| Compound | Case | Theory | Remark | Intrinsic atomic orbital charge summed over the explicit outer waters [e] |
|---|---|---|---|---|
| [RuF(H2O)5]³⁺ complex in water | octahedral structure, 2S + 1 = 3 | ωB97M-V/SMD//B3LYP-D4 with 12 explicit outer waters | - | 1.21 |
| neutral complex [Si(C2H2O3)(OH)2(H2O)] in water | trigonal bipyramidal, singlet, ligand bound by 1 alcohol O and 1 carboxyl O; ligand, in any protonation state: glycolate | ωB97M-V/SMD//B3LYP-D4 with 12 explicit outer waters | - | 0.15 |
| aqueous [In(NO3)(H2O)5]²⁺ | octahedral, singlet, ligand bound by 1 O; ligand, in any protonation state: nitrate | ωB97M-V/SMD//B3LYP-D4 with 12 explicit outer waters | - | 0.78 |
| aqueous species MoOF5²⁻ | octahedral, S = 1/2 | ωB97M-V/SMD//B3LYP-D4 with 12 explicit outer waters | - | -0.32 |
| GeF2(OH)3⁻ (aq) | trigonal-bipyramidal geometry, singlet state | ωB97M-V/SMD//B3LYP-D4 with 12 explicit outer waters | - | -0.18 |
| [CoF6]³⁻(aq) | octahedral coordination, spin singlet | ωB97M-V/SMD//B3LYP-D4 with 12 explicit outer waters | a species may have a lower form | -0.78 |
| aqueous [Ni(H2PO4)(H2O)5]⁺ | octahedral, triplet, ligand bound by 1 phosphoryl O, protonated at phosphoryl O ×2; ligand, in any protonation state: phosphate | ωB97M-V/SMD//B3LYP-D4 with 12 explicit outer waters | - | 0.40 |
| aqueous species ZnCl3(OH)²⁻ | tetrahedral, S = 0 | ωB97M-V/SMD//B3LYP-D4 with 12 explicit outer waters | - | -0.51 |